Simulation summary

formula & symmetry & case & functional & min. optical phonon freq. at Γ (imag. as negative) [1/cm] \\
\hline
GeBiSbTe₄ & - & 2D sheet & LDA & 32.58 \\
marcasite-type RuTe2 & Pnnm & +3.6% uniaxial strain along [100], other dimensions held & PBE & 96.41 \\
rhombohedral CdZnSeTe & R3m & biaxially strained by -2.4% in the (101̄0) plane & PET-OMat-S (machine-learned potential) & 34.28 \\
rhombohedral InFe₃O₆ & R3 & - & PET-OMat-S (machine-learned potential) & 137.4 \\
orthorhombic V₂Si₃Ge & Amm2 & - & PET-OMAD-S (machine-learned potential) & 176.3 \\
trigonal Cd₂Zn₆S₇Se & P3m1 & - & Stillinger-Weber (force field) & 31.35 \\
trigonal CoCu₂ & P3̄m1 & - & PBEsol & 105.4 \\
trigonal InAlNSb & P3m1 & uniaxial strain ∥ [0001]: +1% & PBE & 62.72 \\
AuCuPdSn & P3m1 & - & PET-OMat-S (machine-learned potential) & 85.06 \\
W2GeSi3 & Cmmm & -3% uniaxial strain along [100] & SevenNet-0 (machine-learned potential) & 68.26 \\
orthorhombic HfZr₅N₆ & Pmmm & - & PET-OMat-S (machine-learned potential) & 101.0 \\
Zr3Al & Pm-3n & - & PBEsol & 122.2 \\
thorutite (ThTi₂O₆) & - & - & r2SCAN & 113.5 \\
rhombohedral HgZnTe₂ & R3m & biaxially strained by +1% in the (0001) plane & PET-OMAD-S (machine-learned potential) & 23.70 \\
hexagonal AgAu₄Sn & P6̄m2 & - & PET-OMat-S (machine-learned potential) & -36.55 \\
hcp La & P63/mmc & - & r2SCAN & 36.55 \\